Tersoff (force field) gives 3C-SiC (F-43m) (-0.8% uniaxial strain along [110]) an elastic strain energy of 0.931 meV per atom and a σ (uniaxial, tension positive) of -3.598 GPa.
PET-MAD-S 1.6+D3(BJ) (machine-learned potential) gives InGaAlN3 (P3m1) (-0.8% biaxial strain in the (0001) plane) an elastic strain energy of 1.933 meV per atom and a half-trace of the in-plane stress tensor (compression negative) of -3.194 GPa.
GGA-PBEsol predicts that zinc-blende ZnS (ε_[111] = -1.6%, uniaxial) has an elastic strain energy of 2.054 meV per atom and a σ (uniaxial, tension positive) of -1.933 GPa.
PBE+D3(BJ) gives NaCl-type barium monosulfide (under biaxial strain of +2.4% in the (001) plane, other dimensions fixed) an elastic strain energy of 12.95 meV per atom and a half-trace of the in-plane stress tensor (compression negative) of 2.480 GPa.
GFN1-xTB (tight binding) predicts that c-boron monoarsenide (ε_[111] = +1.2%, uniaxial) has an elastic strain energy of 2.002 meV per atom and a σ (uniaxial, tension positive) of 4.047 GPa.
PBE+D3 gives ordered In0.5Ga0.5N (R-3m) (-2% biaxial strain parallel to (0001)) an elastic strain energy of 12.99 meV per atom and a half-trace of the in-plane stress tensor (compression negative) of -9.472 GPa.
LAK predicts that zinc-blende gallium monoarsenide (F-43m) (+4.5% biaxial strain parallel to (001)) has an elastic strain energy of 33.22 meV per atom and a half-trace of the in-plane stress tensor (compression negative) of 4.769 GPa.
PET-MAD-S 1.6 (machine-learned potential) gives CuAu-ordered Ga0.5Al0.5N (+0.5% biaxial strain parallel to (001)) an elastic strain energy of 0.482 meV per atom and a half-trace of the in-plane stress tensor (compression negative) of 1.406 GPa.
optB88-vdW predicts that graphite (carbon) (P63/mmc) (under biaxial strain of +2.4% in the (0001) plane, other dimensions fixed) has an elastic strain energy of 36.36 meV per atom and a half-trace of the in-plane stress tensor (compression negative) of 26.33 GPa.
GGA-PBEsol gives antiperovskite Na3OCl (under biaxial strain of +1.5% in the (001) plane, other dimensions fixed) an elastic strain energy of 2.057 meV per atom and a half-trace of the in-plane stress tensor (compression negative) of 1.254 GPa.
GGA-PBE gives ordered Mg0.5Zn0.5O (P-6m2) (ε_[1-100] = +2%, uniaxial) an elastic strain energy of 1.336 meV per atom and a σ (uniaxial, tension positive) of 1.995 GPa.
PET-OMat-S (machine-learned potential) gives NaTl-type lithium aluminide (ε_[111] = +1.5%, uniaxial) an elastic strain energy of 1.289 meV per atom and a σ (uniaxial, tension positive) of 1.667 GPa.